NbSeBr in F-43m, #216, (001) face, film 10.3 angstroms in thickness | PBEsol | valence band maximum below the vacuum level: 4.61 eV
alpha-Sb2Te3, 2D slab, thickness of 2 layers | r²SCAN+D3(BJ) | valence band maximum below the vacuum level: 4.83 eV
GaTlSeTe in R3m, #160, 2D slab, layer count 1 | PBEsol+D3 (remark: doubtful) | valence band maximum below the vacuum level: 5.17 eV
SrHBr in P4/nmm, (100) surface, 12.5 Å film | PW91 | valence band maximum below the vacuum level: 5.24 eV
scheelite WCaO4, (001) face, film 8.6 angstroms in thickness | PBE | valence band maximum below the vacuum level: 7.61 eV
ZrNCl, 2D slab | PBE | valence band maximum below the vacuum level: 6.82 eV
In4P2AsSb in Cm, (010) surface, 10.7 Å film | PBEsol | valence band maximum below the vacuum level: 4.89 eV
CdMgI4 in C2/m, #12, 2D slab, thickness of 2 layers | LDA | valence band maximum below the vacuum level: 6.55 eV
Bi2Se3 in Pnma, #62, (001) face, film 11.4 angstroms in thickness | MS2 | valence band maximum below the vacuum level: 5.55 eV
MgSnO2 in P2_1/m, #11, (010) face, film 5.3 angstroms in thickness | HSE06@PBE | valence band maximum below the vacuum level: 5.18 eV
BiScSb2Te6, 2D slab | r2SCAN (remark: doubtful) | valence band maximum below the vacuum level: 5.08 eV
wurtzite GaN in P63mc, (10-10) surface, 11.2 Å film | PBE+D3 | valence band maximum below the vacuum level: 5.54 eV; vs expt.: GaN (P63mc): ionisation energy = 7.5 eV (p-type; sum of electron affinity and band gap)
MoBaS4 in I4_1/a, #88, (001) face, film 16.2 angstroms in thickness | PBEsol | valence band maximum below the vacuum level: 5.70 eV
stishovite (SiO2) in P4_2/mnm, #136, (001) face, film 8.1 angstroms in thickness | PBE | valence band maximum below the vacuum level: 6.76 eV; vs expt.: SiO2 (amorphous): ionisation energy = 9.4 eV
4H-SnS2 in P6_3mc, #186, 2D slab, thickness of 3 layers | PBE+D3 | valence band maximum below the vacuum level: 6.79 eV; vs expt.: SnS2 (P-3m1): ionisation energy = 6.44 eV (single crystal, 300 K, slight surface contamination, possible band bending, XPS)
SnSSe in Pm, #6, 2D slab, thickness of 2 layers | PBE+D3(BJ) | valence band maximum below the vacuum level: 6.00 eV
3C-SiC, (110) face, H-passivated thin film, t = 10.8 Å | PBE+D3(BJ) | valence band maximum below the vacuum level: 5.08 eV
Zn2SSe in P3m1, #156, (11-20) face, film 7.9 angstroms in thickness | PBE | valence band maximum below the vacuum level: 6.02 eV
SnPt4Se10 in C2/m, sheet, 1 layer | LDA | valence band maximum below the vacuum level: 5.71 eV
BiSbSeTe2, neutral V_Te defect (site 4 of 4) in a sheet, periodic cell with 20 atoms | r²SCAN+D3(BJ) (remark: doubtful) | valence band maximum below the vacuum level: 4.88 eV
CaCd2P2 in P-3m1, (11-20) surface, 4.3 Å film | PBE+D3 | valence band maximum below the vacuum level: 4.56 eV
HgCdSeTe in P3m1, #156, (11-20) face, film 6.8 angstroms in thickness | PBE | valence band maximum below the vacuum level: 5.44 eV
trigonal Te in P3_121, #152, (0001) face, film 6.0 angstroms in thickness | HSE06+D3(BJ) | valence band maximum below the vacuum level: 6.00 eV; vs expt.: Te (P3121): ionisation energy = 4.9 eV (photoemission threshold)
GeTe in P63/mmc, (10-10) surface, 7.4 Å film | PW91 | valence band maximum below the vacuum level: 4.25 eV